DFT results

clean bixbyite In₂O₃(111) surface, surface In atom (bonded to 4 O, and to O of the adsorbate; 0.9 Å below the adsorbate-free surface's top heavy atom) beside adsorbed atomic O, θ = 0.56 nm⁻²; PBEsol ΔSCF on r²SCAN+rVV10 geometries (remark: its calibration, in a metal, may not carry over; a bond of the surface opens); core-level In 3d5/2 binding energy (from the vacuum level of the adsorbate-free surface, calibrated to one measured line): 449.07 eV